formula; symmetry; system; functional; remark; result
Hg₂ZnSeTe₂; Imm2, No. 44; pressure: 3 GPa; rev-vdW-DF2; doubtful: the pseudopotential, basis or grid may have caused an error; min. optical phonon freq. at Γ (imag. as negative) -80.13 1/cm
AgTeO3; P21/m; -; DFT-r2SCAN; -; min. optical phonon freq. at Γ (imag. as negative) 16.11 1/cm
SrY2Se4; Fd-3m; -; DFT-PBEsol; -; "min. optical phonon freq. at Γ (imag. as negative) 43.45 1/cm; mean high-frequency relative permittivity 5.703; n_avg (long-wavelength limit, mean over directions) 2.388; ne − no 0.000"
Ti₄Fe; I4/m, No. 87; pressure: 3 GPa; DFT-PBEsol; -; min. optical phonon freq. at Γ (imag. as negative) 100.2 1/cm
SbNbO4; Cmc21; -1.6% biaxial strain in the (001) plane; DFT-r2SCAN; -; min. optical phonon freq. at Γ (imag. as negative) 70.06 1/cm
LaAgCdSb2; P3m1; -; PET-OMat-S (machine-learned potential); -; min. optical phonon freq. at Γ (imag. as negative) 39.72 1/cm
NaSrAlH6; F-43m; +3% shear strain between [001] and [110]; r²SCAN+D4; -; "min. optical phonon freq. at Γ (imag. as negative) -53.33 1/cm; mean high-frequency relative permittivity 3.591; n_avg (long-wavelength limit, mean over directions) 1.895"
TaNO; I4₁md, No. 109; -; DFT-r2SCAN; -; min. optical phonon freq. at Γ (imag. as negative) 101.1 1/cm